Computed values

[DFT (r2SCAN)] monoclinic Mg₂Sn₂SiO₈ in C2/m, no. 12: reciprocal of the direction-averaged inverse hole effective mass = 2.224 mₑ
[DFT (r2SCAN)] KLaZrSnO6 in P-42c (remark: doubtful): reciprocal of the direction-averaged inverse hole effective mass = 1.625 mₑ